Task: estimate the r²SCAN+U result for Fe₃YBa₂O₈ in #123.
Answer: MFP above which phonons contribute half of κL at 300 K from the Boltzmann transport equation with r²SCAN+U 17.4 nm and Γ_4ph/Γ_total of heat-carrying phonons at 300 K (r2SCAN+U, BTE) 6.9 %

Task: estimate the rev-vdW-DF2 result for SnAlLiS₄ in #82.
Answer: computed band gap 2.13 eV

Task: estimate the r²SCAN result for Mn2Ga3 in P-3m1 (remark: the magnetic order is undecided).
Answer: largest site-resolved magnetic moment 3.40 μB, magnetic polarization J 0.96 T, magnitude of the spin polarization at the Fermi level 29 % and lowest energy among non-FM spin configurations, referenced to FM 0.0 meV per magnetic atom

Q: What does r²SCAN+rVV10 give for Sn₂MgCaAs₄ in #82?
A: The computed band gap is 0.98 eV.